DFT results

- Ti5SbP2 [I4/mcm]: r2SCAN closest Ti–P contact distance 2.48 angstrom, closest Ti–Sb contact distance 2.80 angstrom
- NiI2F2 [Cmmm]: r2SCAN+U+rVV10 atomic volume 19.6 Å3/atom
- Al6TiSc [P-6m2]: r2SCAN imaginary dielectric function ε2 (interband only) at 0.5 eV 61, imaginary dielectric function ε2 (interband only) at 0.75 eV 63, imaginary dielectric function ε2 (interband only) at 1 eV 35, imaginary dielectric function ε2 (interband only) at 1.25 eV 21, imaginary dielectric function ε2 (interband only) at 1.5 eV 27, imaginary dielectric function ε2 (interband only) at 2 eV 29
- HfScLa2P4 [P2/m]: r2SCAN single-crystal elastic constant C11 170 GPa, single-crystal elastic constant C12 50.1 GPa, single-crystal elastic constant C13 67.5 GPa, single-crystal elastic constant C22 171 GPa, single-crystal elastic constant C23 67.8 GPa, single-crystal elastic constant C33 170 GPa